DFT results

According to r2SCAN+rVV10 shifted to the HSE06 gap, KNaNpSe3 [P21/m] has a 589 nm refractive index along an indicatrix axis inclined at 33° to a of 2.48, a refractive index for 589 nm light polarised at an angle of 12° to the b-axis of 2.57 and a RI at 589 nm (34° from the c axis) of 3.03.
At the r2SCAN shifted to the HSE06 gap level, Li3US4 [I4/mmm] shows an ordinary index no at 589 nm (E ⊥ c) of 2.71 and a c-axis refractive index at 589 nm of 2.86.
According to r2SCAN+U shifted to the HSE06 gap, TlV2(P2O7)2 [P-1] has a RI at 589 nm (37° from the c axis) of 1.56, a 589 nm refractive index along an indicatrix axis inclined at 11° to a of 1.69 and a refractive index for 589 nm light polarised at an angle of 38° to the b-axis of 1.84.
At the r2SCAN shifted to the HSE06 gap level, K3Na(BO3)2 [P-3m1] shows an ordinary index no at 589 nm (E ⊥ c) of 4.04 and a c-axis refractive index at 589 nm of 1.54.
According to r2SCAN shifted to the HSE06 gap, YSnF7 [P21] has a 589 nm refractive index along an indicatrix axis inclined at 17° to a of 1.45, a n (E ∥ b, λ = 589 nm) of 1.45 and a RI at 589 nm (29° from the c axis) of 1.46.
According to r2SCAN shifted to the HSE06 gap, 6H-perovskite Ba3ZnOs2O9 has an ordinary index no at 589 nm (E ⊥ c) of 2.36 and a c-axis refractive index at 589 nm of 2.94.
At the r2SCAN shifted to the HSE06 gap level, CaMnOSe [Pnma] shows a real part of the refractive index for E ∥ a at 589 nm of 2.28, a n (E ∥ b, λ = 589 nm) of 2.43 and a c-axis refractive index at 589 nm of 2.30.
At the r2SCAN shifted to the HSE06 gap level, SrGe(PO4)2 [C2/c] shows a RI at 589 nm (10° from the c axis) of 1.65, a n (E ∥ b, λ = 589 nm) of 1.66 and a 589 nm refractive index along an indicatrix axis inclined at 35° to a of 1.68.
According to r2SCAN+U shifted to the HSE06 gap, CsK2Mn(PO4)2 [C2/m] has a 589 nm refractive index along an indicatrix axis inclined at 29° to a of 1.66, a RI at 589 nm (31° from the c axis) of 1.83 and a refractive index n for 589 nm light polarised nearly perpendicular to (010) of 1.83.
According to r2SCAN shifted to the HSE06 gap, Al2AsS4 [P4/nnc] has an ordinary index no at 589 nm (E ⊥ c) of 2.98 and a c-axis refractive index at 589 nm of 2.50.
At the r2SCAN+rVV10 shifted to the HSE06 gap level, C6H12O6 [P-1] shows a refractive index for 589 nm light polarised at an angle of 42° to the b-axis of 1.58, a RI at 589 nm (23° from the c axis) of 1.59 and a refractive index for 589 nm light polarised at an angle of 49° to the b-axis of 1.61.
At the r2SCAN+rVV10 shifted to the HSE06 gap level, MnS6F2 [C2/m] shows an index of refraction at 589 nm almost perpendicular to the ab-plane of 2.10, a n (E ∥ b, λ = 589 nm) of 2.49 and a 589 nm refractive index along an indicatrix axis inclined at 3° to a of 2.56.
At the r2SCAN+rVV10 shifted to the HSE06 gap level, La3CuSiSe7 [P63] shows an ordinary index no at 589 nm (E ⊥ c) of 2.97 and a c-axis refractive index at 589 nm of 2.85.
According to r2SCAN+rVV10 shifted to the HSE06 gap, Ba2SnAsP [P21/m] has an index of refraction at 589 nm almost perpendicular to the ab-plane of 3.48, a n (E ∥ b, λ = 589 nm) of 3.91 and a 589 nm refractive index along an indicatrix axis inclined at 3° to a of 4.51.
At the r2SCAN+U shifted to the HSE06 gap level, Ag2CrF7 [C2/c] shows a 589 nm refractive index along an indicatrix axis inclined at 9° to a of 0.99, an index of refraction at 589 nm almost perpendicular to the ab-plane of 1.72 and a n (E ∥ b, λ = 589 nm) of 2.20.
According to r2SCAN+rVV10 shifted to the HSE06 gap, Na3NdPm2Te6 [C2/m] has an index of refraction at 589 nm for light polarized perpendicular to the ab-plane of 2.82, a real part of the refractive index for E ∥ a at 589 nm of 3.15 and a n (E ∥ b, λ = 589 nm) of 3.15.
At the r2SCAN+rVV10 shifted to the HSE06 gap level, NaTlBeCl4 [P21/m] shows a 589 nm refractive index along an indicatrix axis inclined at 8° to a of 1.81, a n (E ∥ b, λ = 589 nm) of 1.83 and an index of refraction at 589 nm almost perpendicular to the ab-plane of 1.86.
At the r2SCAN+rVV10 shifted to the HSE06 gap level, SiCH2Cl3 [P21/c] shows an index of refraction at 589 nm almost perpendicular to the ab-plane of 1.68, a n (E ∥ b, λ = 589 nm) of 1.68 and a 589 nm refractive index along an indicatrix axis inclined at 6° to a of 1.71.
According to r2SCAN+rVV10 shifted to the HSE06 gap, C13H9N4S3 [P-1] has a RI at 589 nm (12° from the c axis) of 1.10, a 589 nm refractive index along an indicatrix axis inclined at 4° to a of 1.54 and a refractive index for 589 nm light polarised at an angle of 22° to the b-axis of 2.38.
At the r2SCAN shifted to the HSE06 gap+SOC level, rubidium silver bismuth chloride (Rb2AgBiCl6) [I4/m] shows an ordinary index no at 589 nm (E ⊥ c) of 2.12 and a c-axis refractive index at 589 nm of 2.15.
According to r2SCAN+rVV10 shifted to the HSE06 gap, RbAgBrCl [Cmcm] has a real part of the refractive index for E ∥ a at 589 nm of 1.83, a n (E ∥ b, λ = 589 nm) of 1.88 and a c-axis refractive index at 589 nm of 1.93.
At the r2SCAN+U shifted to the HSE06 gap level, LaMnO4 [P21/c] shows a n (E ∥ b, λ = 589 nm) of 2.16, an index of refraction at 589 nm almost perpendicular to the ab-plane of 2.19 and a 589 nm refractive index along an indicatrix axis inclined at 7° to a of 2.36.
At the r2SCAN+rVV10 shifted to the HSE06 gap level, FrH2Cl3 [C2/c] shows an index of refraction at 589 nm almost perpendicular to the ab-plane of 1.61, a n (E ∥ b, λ = 589 nm) of 1.72 and a 589 nm refractive index along an indicatrix axis inclined at 5° to a of 1.76.
At the r2SCAN shifted to the HSE06 gap level, Ca6CrN5 [P63/mcm] shows an ordinary index no at 589 nm (E ⊥ c) of 2.57 and a c-axis refractive index at 589 nm of 2.72.
At the r2SCAN+rVV10 shifted to the HSE06 gap level, technetium heptoxide (Tc2O7) [Pbca] shows a real part of the refractive index for E ∥ a at 589 nm of 2.28, a n (E ∥ b, λ = 589 nm) of 2.26 and a c-axis refractive index at 589 nm of 2.38.
At the r2SCAN+U+rVV10 shifted to the HSE06 gap level, LiTl2VCl6 [C2/m] shows a RI at 589 nm (23° from the c axis) of 1.98, a 589 nm refractive index along an indicatrix axis inclined at 24° to a of 2.01 and a n (E ∥ b, λ = 589 nm) of 2.02.
At the r2SCAN+U shifted to the HSE06 gap level, Na2FeF6 [I4/mmm] shows an ordinary index no at 589 nm (E ⊥ c) of 1.68 and a c-axis refractive index at 589 nm of 1.88.
At the r2SCAN shifted to the HSE06 gap level, Na8ZrSi6O18 [R-3m] shows an ordinary index no at 589 nm (E ⊥ c) of 1.60 and a c-axis refractive index at 589 nm of 1.61.
At the r2SCAN+rVV10 shifted to the HSE06 gap level, BaCa2Se3 [P-3m1] shows an ordinary index no at 589 nm (E ⊥ c) of 2.36 and a c-axis refractive index at 589 nm of 2.38.
At the r2SCAN+rVV10 shifted to the HSE06 gap level, C10H10CrO5S [P-1] shows a 589 nm refractive index along an indicatrix axis inclined at 30° to a of 1.89, a refractive index for 589 nm light polarised at an angle of 33° to the b-axis of 1.94 and a RI at 589 nm (50° from the c axis) of 2.10.
According to r2SCAN+rVV10 shifted to the HSE06 gap, C13H12Cl2O6Zn [P-1] has a refractive index for 589 nm light polarised at an angle of 17° to the b-axis of 1.66, a 589 nm refractive index along an indicatrix axis inclined at 33° to a of 1.81 and an index of refraction at 589 nm almost perpendicular to the ab-plane of 1.97.
At the r2SCAN+rVV10 shifted to the HSE06 gap level, HgNiPaSe3 [P-1] shows a refractive index for 589 nm light polarised at an angle of 19° to the b-axis of 2.77, a RI at 589 nm (32° from the c axis) of 2.91 and a 589 nm refractive index along an indicatrix axis inclined at 36° to a of 3.35.